Ba2MgAu3Zn4 (space group No. 115) by DFT (r2SCAN) => Ba-site field-gradient asymmetry parameter 0.12
ScV2O6 (space group No. 8) by GW (G0W0@r²SCAN) => calculated minimum direct band gap 1.17 eV, calculated E_g^SOC 1.14 eV, quasiparticle residue at the top of the valence band 0.59, quasiparticle weight at the conduction band minimum 0.62